Q: What does HSE06 give for MgAgZn2 in I4/mmm, no. 139?
A: The volume is 16.6 Å³/atom.

Task: estimate the HSE06 result for BaHgSn in P-6m2, no. 187.
Answer: elastic constant C13 13.92 GPa, elastic constant C33 51.25 GPa, elastic constant C44 17.10 GPa, Poisson's ratio (Hill average) 0.234, longitudinal speed of sound in a polycrystal 2.969 km/s and transverse speed of sound in a polycrystal 1.750 km/s

Task: estimate the PBEsol result for CuCrO2 (copper(I) chromite) in Cmcm, no. 63 (-3% axial strain in the [100] direction).
Answer: longest distance from Cu to its first shell of neighbours 1.838 Å and mean transverse strain 0.638 %

Q: What does PBEsol give for ordered Sn0.25Ge0.5Si0.25O2 in C2/m, no. 12?
A: The static dielectric constant is 15.2.

Task: estimate the MACE-MPA-0 (machine-learned potential) result for CsMg4PAs2 in P4/mmm, no. 123 (remark: without LO-TO splitting).
Answer: highest zone-center phonon 278 cm-1

Q: What does r2SCAN give for Sr2SnF8 in C2/m, no. 12?
A: The lowest optical phonon at the zone centre (negative if imaginary) is 92.15 cm⁻¹.

Q: What does rVV10 give for PbAs2S4 in R-3m, no. 166?
A: The elastic constant C13 is 25.86 GPa, the elastic constant C33 is 53.01 GPa, the elastic constant C44 is 24.90 GPa and the Poisson's ratio (Hill average) is 0.298.

Task: estimate the LDA result for RuPd3 in Pm-3m, no. 221 (remark: without LO-TO splitting).
Answer: highest zone-center phonon 233 cm-1